First-principles data

Crystal & Theory & Intergranular segregation free energy [eV] & Segregation energy at the most favorable site [eV] & Solute relaxation volume [Å³] \\
\hline
chlorine in silver at 500 K & r2SCAN & -0.496 & -0.677 & 6.50 \\
Ir in Cu at 550 K & r2SCAN & -0.124 & -0.261 & 3.79 \\
iodine in copper at 750 K & r2SCAN & -1.24 & -1.49 & 16.4 \\
osmium in copper at 550 K & r2SCAN & -0.165 & -0.255 & 3.76 \\